{"compound": "Fr₂Ag₃Au₃S₄", "space_group": "P1̄, No. 2", "method": "GGA-PBEsol", "atomic volume [Å^3/atom]": 30}
{"compound": "Na₂Ga₂OSe₃", "space_group": "C2, No. 5", "system": "[010] axis strained uniaxially by -1%", "method": "PET-OMat-S (machine-learned potential)", "atomic volume [Å^3/atom]": 23}
{"compound": "Cs₂LiAlCl₆", "space_group": "Fm3̄m, No. 225", "system": "(111) in-plane biaxial strain of +2.25%", "method": "PET-OMAD-S+D3(BJ) (machine-learned potential)", "remark": "without LO-TO splitting", "ω_max(Γ) [1/cm]": 339}
{"compound": "Ca2SeTe", "space_group": "P4/mmm", "method": "GGA-PBEsol", "total energy with respect to the R3̄m structure [meV atom⁻¹]": 27.88}
{"compound": "In3NAs2", "space_group": "P3m1", "system": "on the lattice of In3NP2", "method": "HSE", "DOS within ~0.4 eV of EF [states/eV per atom]": 0.056}
{"compound": "CrVO4-type GaPO4", "space_group": "Cmcm", "lab value": "GaPO4 (trigonal, P3121): formation enthalpy = -1413 kJ/mol", "method": "RPA@r²SCAN", "formation energy [eV per atom]": -2.3}
{"compound": "Ba₃CdO₄", "space_group": "Cmmm, No. 65", "system": "cell parameters taken from Ba₃SrO₄", "method": "r²SCAN", "lowest zone-center optical phonon frequency (negative if imaginary) [1/cm]": -128.0, "mean clamped-ion dielectric constant": 4.491, "static refractive index n(0) averaged over directions": 2.119}
{"compound": "Cd₄SSe₃", "space_group": "Pm, No. 6", "system": "(001) in-plane biaxial strain of -0.8%", "method": "HSE", "lattice parameter a [Å]": 6.954, "b [Å]": 4.266, "lattice parameter c [Å]": 7.517, "density ρ [g/cm^3]": 5.351, "nearest-neighbor distance averaged over all atoms [Å]": 2.599, "min. S–1NN distance [Å]": 2.550}
{"compound": "TiAgNiAl", "space_group": "F4̄3m, No. 216", "method": "optB88-vdW", "atomic volume [Å^3/atom]": 15}
{"compound": "anatase TiO2", "space_group": "I41/amd", "system": "-1% biaxial strain in the (100) plane", "method": "PET-MAD-S 1.6 (machine-learned potential)", "total energy per atom referenced to zero strain [meV atom⁻¹]": 2.176, "avg. in-plane stress (+ = tension) [GPa]": -3.112}
{"compound": "CaYPd4Al2", "space_group": "P-6m2", "method": "GGA-PBEsol", "remark": "without LO-TO splitting", "ω_max(Γ) [1/cm]": 296}
{"compound": "Ta3NbW2", "space_group": "P4/mmm", "method": "HSE", "lowest zone-center optical phonon frequency (negative if imaginary) [1/cm]": 53.71}